Simulation summary

Q: What does r2SCAN meta-GGA give for CaNi₂O₂ in I4₁/amd, #141?
A: The formation enthalpy is -1.45 eV/atom.

Q: What does r2SCAN meta-GGA give for NaBaAgSiO₄ in I-4, #82?
A: The formation enthalpy is -2.36 eV/atom.

Q: What does r2SCAN+rVV10 give for Th₂GeC in R-3m, #166?
A: The formation enthalpy is -0.56 eV/atom.

Q: What does r2SCAN+U give for Ba₄Fe₃Ti(SO₄)₈ in P-1, #2?
A: The formation enthalpy is -2.12 eV/atom.

Q: What does r2SCAN meta-GGA give for Na3V4B10F2 in R-3m?
A: The formation enthalpy is -1.10 eV/atom.

Q: What does r2SCAN+D4 give for Hf₂N₃H₂ in P6₃/mmc, #194?
A: The formation enthalpy is -1.19 eV/atom.

Q: What does r2SCAN meta-GGA give for RbLaZrO₄ in P-42₁m, #113?
A: The formation enthalpy is -3.31 eV/atom.

Task: estimate the r2SCAN meta-GGA result for Sr₂LaV₂O₇ in P2₁/m, #11.
Answer: formation enthalpy -3.16 eV/atom